Li3(TeO3)(OH) in #11 | r2SCAN+rVV10 | hole density of states mass 3.6 m_e | effective density of valence states at 300 K 1.7e+20 per cm³ | distance to the next valence band 0.44 eV